First-principles data

## Sc4PtGa3 intermetallic [Pmm2, no. 25]
r²SCAN results
interband contribution to ε_2 at 0.5 eV: 72
interband contribution to ε_2 at 0.75 eV: 46
interband contribution to ε_2 at 1 eV: 34
interband contribution to ε_2 at 1.25 eV: 30
interband contribution to ε_2 at 1.5 eV: 23
interband contribution to ε_2 at 2 eV: 14

## LaYIn6 intermetallic [P4/mmm, no. 123]
r²SCAN results
interband contribution to ε_2 at 0.5 eV: 51
interband contribution to ε_2 at 0.75 eV: 27
interband contribution to ε_2 at 1 eV: 37
interband contribution to ε_2 at 1.25 eV: 41
interband contribution to ε_2 at 1.5 eV: 39
interband contribution to ε_2 at 2 eV: 24

## Fe3Rh4In intermetallic [P4/mmm, no. 123]
r²SCAN results
interband contribution to ε_2 at 0.5 eV: 30
interband contribution to ε_2 at 0.75 eV: 24
interband contribution to ε_2 at 1 eV: 22
interband contribution to ε_2 at 1.25 eV: 25
interband contribution to ε_2 at 1.5 eV: 33
interband contribution to ε_2 at 2 eV: 28

## yttrium gallium aluminum oxide Y4GaAlO [Cmcm, no. 63]
r²SCAN results
interband contribution to ε_2 at 0.5 eV: 25
interband contribution to ε_2 at 0.75 eV: 37
interband contribution to ε_2 at 1 eV: 36
interband contribution to ε_2 at 1.25 eV: 34
interband contribution to ε_2 at 1.5 eV: 22
interband contribution to ε_2 at 2 eV: 15

## VIr2Zn intermetallic [P4/mmm, no. 123]
r²SCAN results
interband contribution to ε_2 at 3 eV: 23
interband contribution to ε_2 at 5 eV: 9.6

## SrMgPt intermetallic [P4/nmm, no. 129]
r²SCAN results
interband contribution to ε_2 at 3 eV: 9.5
interband contribution to ε_2 at 5 eV: 3.5

## CaCuZnGa2 intermetallic [I-4m2, no. 119]
r²SCAN results
interband contribution to ε_2 at 3 eV: 10
interband contribution to ε_2 at 5 eV: 6.6

## BaIn6 intermetallic [Cmcm, no. 63]
r²SCAN results
interband contribution to ε_2 at 3 eV: 13
interband contribution to ε_2 at 5 eV: 3.3

## TaPt2Zn2 [Cmmm]
r²SCAN results
interband contribution to ε_2 at 0.5 eV: 22
interband contribution to ε_2 at 0.75 eV: 31
interband contribution to ε_2 at 1 eV: 32
interband contribution to ε_2 at 1.25 eV: 24
interband contribution to ε_2 at 1.5 eV: 24
interband contribution to ε_2 at 2 eV: 23

## Ag6Ga2Al3 [R-3m]
r²SCAN results
interband contribution to ε_2 at 0.5 eV: 111
interband contribution to ε_2 at 0.75 eV: 72
interband contribution to ε_2 at 1 eV: 39
interband contribution to ε_2 at 1.25 eV: 29
interband contribution to ε_2 at 1.5 eV: 21
interband contribution to ε_2 at 2 eV: 17

## Mg8IrAg2 intermetallic [Immm, no. 71]
r²SCAN results
interband contribution to ε_2 at 0.5 eV: 94
interband contribution to ε_2 at 0.75 eV: 65
interband contribution to ε_2 at 1 eV: 40
interband contribution to ε_2 at 1.25 eV: 26
interband contribution to ε_2 at 1.5 eV: 18
interband contribution to ε_2 at 2 eV: 14

## SrY4Ag5 intermetallic [P4/mmm, no. 123]
r²SCAN results
interband contribution to ε_2 at 0.5 eV: 87
interband contribution to ε_2 at 0.75 eV: 44
interband contribution to ε_2 at 1 eV: 20
interband contribution to ε_2 at 1.25 eV: 9.4
interband contribution to ε_2 at 1.5 eV: 6.6
interband contribution to ε_2 at 2 eV: 5.3

## Y2MgAl2 intermetallic [P4/mbm, no. 127]
r²SCAN results
interband contribution to ε_2 at 0.5 eV: 53
interband contribution to ε_2 at 0.75 eV: 55
interband contribution to ε_2 at 1 eV: 35
interband contribution to ε_2 at 1.25 eV: 23
interband contribution to ε_2 at 1.5 eV: 14
interband contribution to ε_2 at 2 eV: 15

## La3Sn4Bi intermetallic [I4/mcm, no. 140]
r²SCAN results
interband contribution to ε_2 at 0.5 eV: 56
interband contribution to ε_2 at 0.75 eV: 32
interband contribution to ε_2 at 1 eV: 26
interband contribution to ε_2 at 1.25 eV: 29
interband contribution to ε_2 at 1.5 eV: 26
interband contribution to ε_2 at 2 eV: 21

## NbFeGa [Imma]
r²SCAN results
interband contribution to ε_2 at 0.5 eV: 54
interband contribution to ε_2 at 0.75 eV: 44
interband contribution to ε_2 at 1 eV: 38
interband contribution to ε_2 at 1.25 eV: 32
interband contribution to ε_2 at 1.5 eV: 29
interband contribution to ε_2 at 2 eV: 23

## titanium tin arsenide Ti6Sn2As [P-62m, no. 189]
r²SCAN results
interband contribution to ε_2 at 3 eV: 15
interband contribution to ε_2 at 5 eV: 13